Simulation summary

Within DD-PBE0 on HSE06 geometries, Zn on Ga's site next to Zn on Ga's site in InGaZnO4 [P2/m] (Ga and Zn ordered in rows, charge 0, spin 1, about C2h symmetry, nucleus: In with 6 O at 2.16 to 2.21 Å, 3.27 Å from the atom with the most spin, mean of 2 alike) (remark: the isotropic part lacks core polarization) is found to have an isotropic ¹¹⁵In hyperfine coupling a of -7.88 MHz and an axial ¹¹⁵In hyperfine coupling b (A∥ = a + 2b) of -0.05 MHz.
F on O's site next to Mg on In's site in bixbyite In2O3 [Ia-3] (charge +1, spin 1/2, on the In site with 6 O at a mean 2.18 Å, about C1 symmetry, nucleus: In with 6 O at 2.13 to 2.30 Å, 4.83 Å from the atom with the most spin) was studied in hybrid DFT (HSE06) (remark: the isotropic part lacks core polarization), where its isotropic ¹¹⁵In hyperfine coupling a equals -41.3 MHz and its axial ¹¹⁵In hyperfine coupling b (A∥ = a + 2b) equals 1.23 MHz.
An In vacancy (VIn) in ZB InP (charge -1, spin 1, about C2v symmetry, nucleus: In with 4 P at 2.55 to 2.57 Å, 2.56 Å from the atom with the most spin, mean of 6 alike) was studied in hybrid DFT (HSE06) (remark: a lower, rearranged state exists; the ground state is unsure; the isotropic part lacks core polarization), where its isotropic ¹¹⁵In hyperfine coupling a equals -49.8 MHz and its axial ¹¹⁵In hyperfine coupling b (A∥ = a + 2b) equals 1.39 MHz.